First-principles data

Task: estimate the r2SCAN meta-GGA result for RuSi (C2/m, No. 12).
Answer: rms vibrational amplitude of ruthenium along a single axis at T = 298 K 0.057 Å and rms vibrational amplitude of silicon along a single axis at T = 298 K 0.066 Å